Computed values

| Crystal | Symmetry | Method | Remark | Mixing enthalpy with respect to I4/mmm CsAuCl3 and I4/mmm CsAuI3 [meV per atom] |
|---|---|---|---|---|
| CsAuI2Cl | #139 | AM05 | doubtful: it includes the strain energy of another functional's geometry | -3.306 |